- Sc6HfN6 (R-3): r2SCAN meta-GGA E_f -2.03 eV/atom